Calculated properties

Crystal & Symmetry & System & Functional & Electronic density of states near the Fermi level (within about 0.2 eV) [states/eV per atom] \\
\hline
tetragonal AgCuTl$_2$Cl$_6$(100) surface & I4/mmm, No. 139 & thickness t = 13.7 Å & DFT-LDA & 0.219 \\